Computed values

When PdCs2As2 in No. 63 is calculated with r2SCAN+rVV10, the C11 is 37.1 GPa, the C12 is 16.8 GPa, the C13 is 8.1 GPa, the C22 is 30.0 GPa, the C23 is 21.7 GPa and the C33 is 45.7 GPa.